Simulation summary

C (Fd-3m), N on C's site next to S on C's site, charge +2, spin 1/2, about C3v symmetry, nucleus: C with 4 C at 1.52 to 1.55 Å, 4.26 Å from the atom with the most spin, mean of 3 alike / r2SCAN on HSE06 geometries (remark: in a test radical the isotropic part was over 25% off the all-electron value) / isotropic ¹³C hyperfine coupling constant: 17.6 MHz / dipolar part of the ¹³C hyperfine interaction, (A∥ − A_iso)/2: 2.24 MHz
4H-SiC (P6₃mc), defect pair of a substitutional Ti impurity at the Si site and Si on the C site, 4H polytype, charge +1, spin 1/2, on the quasi-cubic site of C and the quasi-cubic site of Si, about C3v symmetry, nucleus: C with 4 Si at 1.88 to 1.89 Å, 3.31 Å from the atom with the most spin, mean of 3 alike / r2SCAN on HSE06 geometries (remark: in a test radical the isotropic part was over 25% off the all-electron value) / isotropic ¹³C hyperfine coupling constant: 9.66 MHz / dipolar part of the ¹³C hyperfine interaction, (A∥ − A_iso)/2: 3.08 MHz